Calculated properties

orthorhombic MnCo7 (space group Pmm2) by MACE-MPA-0 (machine-learned potential) -> energy of formation 0.03 eV/atom
monoclinic Lu4S5O (space group Cm) by DFT (r2SCAN) (remark: doubtful: it includes the strain energy of another functional's geometry) -> energy of formation -2.49 eV/atom
monoclinic CuGaW2O8 (space group P2) by DFT (PBEsol) -> energy of formation -1.88 eV/atom
hexagonal NbAg (space group P63/mmc) by DFT (PBE) (remark: doubtful: it includes the strain energy of another functional's geometry) -> energy of formation 1.13 eV/atom
cubic CuAl3 (space group Pm-3m) by DFT (PBE) -> energy of formation -0.04 eV/atom
Ba2MnHgS4 (space group P4/mmm) by DFT (PBE) -> energy of formation -1.22 eV/atom
orthorhombic WLi (space group Pmma) by DFT (PBE) -> energy of formation 0.63 eV/atom
cubic CuGaC (space group F-43m) by DFT (PBEsol) -> energy of formation 0.75 eV/atom
trigonal Zn6Se5Te (space group P3m1) by DFT (r2SCAN) -> energy of formation -0.78 eV/atom
orthorhombic In2GaSb2Bi (space group Imm2) by DFT-LDA -> energy of formation -0.03 eV/atom
BaSnSe2Te, sheet by optB86b-vdW (remark: doubtful: it includes the strain energy of another functional's geometry) -> energy of formation -0.54 eV/atom
hexagonal Nb3Co3GeSi2 (space group P-62m) by DFT (PBE) -> energy of formation -0.54 eV/atom